Computed values

According to DFT-r2SCAN, Y3Rh2AuZn3 (P31m) has a density of states within about 0.4 eV of the Fermi level of 0.544 states/eV per atom. According to HSE12s, Ni substituting for Co (6-fold site) in LaCo4B (P6/mmm) (4.17% Ni) has a density of states within about 0.4 eV of the Fermi level of 0.414 states/eV per atom and a spin polarisation near the Fermi level of -14.67 %. According to DFT-r2SCAN, WTe<sub>3</sub> (P2<sub>1</sub>/m, #11) has a density of states within about 0.4 eV of the Fermi level of 0.388 states/eV per atom. According to DFT-r2SCAN, ordered Hf<sub>0.25</sub>Zr<sub>1.75</sub>N (P3m1, #156) has a density of states within about 0.4 eV of the Fermi level of 0.703 states/eV per atom, a shear modulus (Hill average) of 56.65 GPa, a Young's modulus (Hill average) of 151.9 GPa, an energy of mixing from Hf2N and Zr2N in the P-3m1 structure of -0.137 meV/atom, a Poisson's ratio (Hill average) of 0.340 and a longitudinal speed of sound in a polycrystal of 5.618 km/s. According to HISS, Sr<sub>2</sub>Pd<sub>4</sub>Zn<sub>3</sub>Al (P-4m2, #115) has a density of states within about 0.4 eV of the Fermi level of 0.290 states/eV per atom. According to HISS, Ca<sub>2</sub>Zn<sub>4</sub>AlGe<sub>3</sub> (P-4m2, #115) has a density of states within about 0.4 eV of the Fermi level of 0.149 states/eV per atom. At the r2SCAN+SOC level, Sc2SiS (Cmcm) shows a density of states within about 0.4 eV of the Fermi level of 0.483 states/eV per atom. According to DFT (LDA), the neutral N<sub>i</sub> defect in Pt<sub>5</sub>CuP (P4/mmm, #123) (cell size N<sub>atoms</sub> = 28) has a density of states within about 0.4 eV of the Fermi level of 0.600 states/eV per atom. According to DFT-HSE06, Ru<sub>2</sub>Si (Pnma, #62) has a density of states within about 0.4 eV of the Fermi level of 0.517 states/eV per atom. According to DFT (LDA), the neutral V<sub>Si</sub> defect (6-fold site) in Hf<sub>2</sub>ZrNi<sub>4</sub>Si<sub>4</sub> (C2/m, #12) (cell size N<sub>atoms</sub> = 33) (remark: doubtful: a label or description may not fit the structure that was computed) has a density of states within about 0.4 eV of the Fermi level of 0.462 states/eV per atom. At the DFT-HSE06 level, the Mo<sub>Ta</sub> defect in TaRu<sub>3</sub>B (Pm-3m, #221) (substitution level 1/8) shows a density of states within about 0.4 eV of the Fermi level of 0.227 states/eV per atom. According to TM, the C<sub>N</sub> defect in Hf<sub>2</sub>ZrAgN (P2/m, #10) (substitution level 1/6) has a density of states within about 0.4 eV of the Fermi level of 0.519 states/eV per atom. At the DFT-r2SCAN level, Pd substituting for Ru (site 2 of 3) in Ru5NiAl6 (P4/mmm) (1 in 20) shows a density of states within about 0.4 eV of the Fermi level of 0.570 states/eV per atom. According to DFT (LDA), the neutral Al<sub>Ru</sub> defect (site 2 of 2) in Ru<sub>3</sub>CoNi<sub>2</sub>Al<sub>6</sub> (I4/mmm, #139) (cell size N<sub>atoms</sub> = 24) has a density of states within about 0.4 eV of the Fermi level of 0.373 states/eV per atom. According to rev-vdW-DF2, NbWS<sub>4</sub> (R3m, #160) has a density of states within about 0.4 eV of the Fermi level of 0.366 states/eV per atom. According to DFT-r2SCAN, Ti<sub>2</sub>Mn<sub>2</sub>Rh<sub>2</sub>GaAl (P-4m2, #115) (remark: doubtful: the cells may be in different spin or electronic states, so their differences needn't come from the stated change) has a density of states within about 0.4 eV of the Fermi level of 0.906 states/eV per atom, a spin polarisation near the Fermi level of -30.83 % and a largest spin moment on one atom of 2.995 μB.